Simulation summary

Crystal, Space group, Case, Theory, Remark, Result
ordered InAs0.375Sb0.625, R3m, "v(Sb)⁰ (site 4 of 5), 48-atom cell", DFT (PBEsol), -, calculated energy separation between the highest filled and lowest empty states 0.000 eV
LaYO2, R-3m, "Hf substituting for Y, 1 in 7", HSE06 hybrid DFT, -, calculated energy separation between the highest filled and lowest empty states 0.000 eV
SnPbSSe, R3m, -, rev-vdW-DF2, -, calculated energy separation between the highest filled and lowest empty states 0.094 eV
ZnO2, Pa-3, "In substituting for Zn, 1 in 16", r2SCAN meta-GGA, -, calculated energy separation between the highest filled and lowest empty states 1.201 eV
pseudobrookite-type TiAl2O5, -, "As(Al), 1 in 12", r2SCAN meta-GGA, -, calculated energy separation between the highest filled and lowest empty states 1.661 eV
Cr2MgTe4, Fd-3m, "v(Cr)⁰, 28-atom cell", DFT (PBEsol), "doubtful: the moment doesn't fit the electron count, so bands are partly filled on this k-mesh", calculated energy separation between the highest filled and lowest empty states 0.000 eV
InGa6As6Sb, Cm, -, HSEsol, -, calculated energy separation between the highest filled and lowest empty states 0.199 eV
AgInSe2, R-3m, "Cu substituting for In, 1 in 7", MS-B86bl, -, calculated energy separation between the highest filled and lowest empty states 0.000 eV
alpha-ZnK2Br4, P21/m, "Cu(Zn), 12.5% Cu", PBE0-1/3, -, calculated energy separation between the highest filled and lowest empty states 3.651 eV; total spin magnetic moment of the cell 1 μB; largest single-site spin moment (m_max) 0.690 μB
NaCs2AsBr6, Fm-3m, "v(Br)⁰, 30-atom cell", B3LYP, -, calculated energy separation between the highest filled and lowest empty states 1.944 eV; total spin magnetic moment of the cell 1 μB; largest single-site spin moment (m_max) 0.522 μB
stannite ZnCu2GeSe4, I-42m, -, HSEsol, -, calculated energy separation between the highest filled and lowest empty states 0.750 eV
Al2GaIn3As6, Cm, -, DFT-LDA, -, calculated energy separation between the highest filled and lowest empty states 0.196 eV
ordered Ga0.5Al0.5P0.5Sb0.5, P3m1, "Al(Ga)⁰ (site 3 of 3), 48-atom cell", sX-LDA, -, calculated energy separation between the highest filled and lowest empty states 0.000 eV
WBi2O6, P42/mnm, "N(O) (2-fold site), 1 in 24", HSE06 hybrid DFT, -, calculated energy separation between the highest filled and lowest empty states 0.000 eV
Np2Na6O7N, Cmmm, close pair, HISS, -, calculated energy separation between the highest filled and lowest empty states 0.599 eV; total spin magnetic moment of the cell 6 μB; largest single-site spin moment (m_max) 1.750 μB
NiMgO2, Pmmm, "Fe(Ni), 1 in 8", GW (G₀W₀@r²SCAN), -, calculated energy separation between the highest filled and lowest empty states 2.330 eV
Hg4Cd3Te7, Cm, "In(Hg) (site 1 of 4), 1 in 8", r²SCAN+D3(BJ), -, calculated energy separation between the highest filled and lowest empty states 0.000 eV
MgGeP2, I-42d, "Nb(Ge), 1 in 8", HSE06 hybrid DFT, -, calculated energy separation between the highest filled and lowest empty states 1.092 eV; total spin magnetic moment of the cell 1 μB; largest single-site spin moment (m_max) 0.653 μB
Ba2SiTe4, P21/m, "La(Ba) (site 2 of 2), 1 in 8", TM, -, calculated energy separation between the highest filled and lowest empty states 0.000 eV
Pb3Mg2S5, C2/m, "Bi(Pb) (site 1 of 2), 1 in 12", TPSSh, -, calculated energy separation between the highest filled and lowest empty states 0.000 eV
β-HgS, F-43m, "Ir(Hg), 1 in 16", HSE06 hybrid DFT, "doubtful: the moment doesn't fit the electron count, so bands are partly filled on this k-mesh", calculated energy separation between the highest filled and lowest empty states 0.000 eV; total spin magnetic moment of the cell 2.75 μB; largest single-site spin moment (m_max) 1.535 μB
In3Sc2YN6, P4/mmm, "v(In)⁰ (site 2 of 2), 48-atom cell", DFT (PBEsol), "doubtful: the moment doesn't fit the electron count, so bands are partly filled on this k-mesh", calculated energy separation between the highest filled and lowest empty states 0.000 eV
wurtzite GaAs, P63mc, "Sb substituting for Ga, 1 in 18", HSEsol, -, calculated energy separation between the highest filled and lowest empty states 0.191 eV; largest single-site spin moment (m_max) 0.000 μB
Al3Ga4AsSb6, Cm, "Zn(Ga) (site 3 of 4), 1 in 12", HSE06 hybrid DFT, -, calculated energy separation between the highest filled and lowest empty states 0.000 eV
ordered Sn0.3125Ge0.4375Si0.25, P3m1, -, HISS, -, calculated energy separation between the highest filled and lowest empty states 0.000 eV
ZrAgCsF6, P312, "v(F)⁰, 54-atom cell", DD-r²SCANH, -, calculated energy separation between the highest filled and lowest empty states 4.572 eV; total spin magnetic moment of the cell 1 μB; largest single-site spin moment (m_max) 0.127 μB
Y4CSn2, I4/mmm, "v(C)⁰, 35-atom cell", r2SCAN meta-GGA, "doubtful: the moment doesn't fit the electron count, so bands are partly filled on this k-mesh", calculated energy separation between the highest filled and lowest empty states 0.000 eV
HgSnCs2Br6, Fm-3m, "Sb(Sn), 1 in 4", r²SCAN+D3(BJ), -, calculated energy separation between the highest filled and lowest empty states 0.000 eV
Sr2As, I4/mmm, "As(i)⁰, 30-atom cell", HSE06 hybrid DFT, -, calculated energy separation between the highest filled and lowest empty states 0.000 eV; largest single-site spin moment (m_max) 0.047 μB
2H-ZnS, -, "vanadium on the Zn site, 1 in 24", revM06, -, calculated energy separation between the highest filled and lowest empty states 3.887 eV; total spin magnetic moment of the cell 3 μB; largest single-site spin moment (m_max) 2.634 μB
Al3In4Sb7, Cm, "Ge(Sb) (site 5 of 7), 1 in 21", HSE06 hybrid DFT, -, calculated energy separation between the highest filled and lowest empty states 0.000 eV
MgS, P42/mnm, "As substituting for S, 1 in 16", DD-r²SCANH, -, calculated energy separation between the highest filled and lowest empty states 2.657 eV; total spin magnetic moment of the cell 1 μB; largest single-site spin moment (m_max) 0.361 μB